| formula | system | functional | interatomic distance of the closest molecule–surface ruthenium–ruthenium pair [angstrom] | shortest distance from the molecule's C to the surface's Ru [angstrom] | precursor Ru height relative to the top of the undisturbed layer (highest heavy atom) [angstrom] | net QTAIM (Bader) charge of the adsorbed species [e] |
|---|---|---|---|---|---|---|
| bare Ru(0001) | bis(acetylacetonato)dicarbonylruthenium adsorbed on a full inhibitor layer of bis(dimethylamino)dimethylsilane (bound by SiMe2(NMe2)2 → SiC6H17N2* + ½ H2; 1.9 per nm²), less one molecule per cell,, 1.57 nm² cell | r²SCAN+rVV10 | 2.62 | 1.96 | -2.5 | -1.45 |